Simulation summary

With DD-r2SCAN, we obtain for a tin dopant on a gallium site complexed with an oxygen monovacancy in β-Ga2O3 (#12) (Ga site of CN 6 (mean Ga–O 2.00 Å) plus O site of CN 4 (mean O–Ga 2.01 Å), net spin 1 μB at charge +2, 0 μB at charge +1, metastable at charges +2 and +1) (remark: one charge is never the lowest (negative U); the pair isn't bound at some charges; the host also self-traps holes; such values missed their lab check) a free-to-bound emission linewidth at 0 K (hole capture in charge state +1) of 0.51 eV.
With PBEsol on HSE06 geometries, we obtain for a palladium dopant on an aluminum site in alpha-Al2O3 (#167) (charge -1, spin 1, about C3 symmetry, nucleus: O with 4 Al at 1.82 to 2.01 Å, 4.22 Å from the atom with the most spin, mean of 3 alike) (remark: the sign means little, as η is near 1) a ¹⁷O nuclear quadrupole coupling e²Qq/h of 2.03 MHz.
With a collision-limit estimate on r2SCAN-D4//PBE0-D3(BJ), we obtain for the gas-phase reaction TiCpI3 → TiCpI2 + I (remark: not checked against measurements) a log10 of the upper limit to the high-pressure-limit rate constant (s⁻¹) at 200 °C of -8.2, a log10 of the upper limit to the high-pressure-limit rate constant (s⁻¹) at 300 °C of -3.8 and a log10 of the upper limit to the high-pressure-limit rate constant (s⁻¹) at 400 °C of -0.7.
With DD-r2SCAN, we obtain for a calcium dopant on a hafnium site complexed with the fluorine interstitial in monoclinic HfO2 (#14) (total magnetic moment 1 μB for q = -2 and 0 μB for q = -3, metastable configuration at q = -3) (remark: one charge is never the lowest (negative U); such values missed their lab check) a vertical luminescence energy for conduction-band electron capture, initial defect charge -2 of 1.92 eV and a vertical photoionization energy for electron emission from charge state -3 of 5.35 eV.
Calculations on the Cl dopant at the O site of amorphous In-Ga-O with cation ratio In:Ga = 2:1 (O site originally coordinated by two Ga at 1.87 and 1.89 Å and two In at 2.41 and 2.47 Å) with HSE06 (relaxed in HSE06) (remark: a learned potential made the glass; not checked against measurements; one site in one model; includes a lasting rearrangement of the glass) yield a Fermi level, counted upwards from the conduction band minimum, at which the ion takes two electrons and parts into a neutral O vacancy and a distant ion (charge +1) of 0.80 eV.
With harmonic transition-state theory on RPBE//rev-vdW-DF2, we obtain for the dissociation of adsorbed Ta(CH3)2(NH2)Cl2 to adsorbed Ta(CH3)(NH2)Cl2 and CH3 on N-terminated ε-TaN(10-11) (remark: a bond is so stretched that an adsorbate may be little more than its pieces) a log10(kf/s⁻¹) at 200 °C of 11.3, a log10(kf/s⁻¹) at 300 °C of 11.6 and a log10(kf/s⁻¹) at 400 °C of 11.8.
With optB88-vdW//rev-vdW-DF2, we obtain for the elementary step (CH3)2NNH2* → CH3N(CH2)NH2* + H* on EtCp-covered Ir(111) (1.9 EtCp nm⁻²) (slab area 1.61 × 10⁻¹⁴ cm² per cell) (remark: the same calculation in rev-vdW-DF2 missed its lab check on clean surfaces' barriers) a reaction barrier measured from the adsorbed reactant of 0.82 eV.
Calculations on a fluorine dopant on a nitrogen site complexed with a zinc dopant on a gallium site in wurtzite GaN (defect charge of -1) with r²SCAN (remark: such values missed their lab check) yield a N 1s binding energy shift relative to defect-free bulk in the initial-state approximation (single atom 3.7 Å from the defect centre) of -0.65 eV and a N 1s binding energy shift relative to defect-free bulk in the initial-state approximation (single atom 4.1 Å from the defect centre) of -0.58 eV.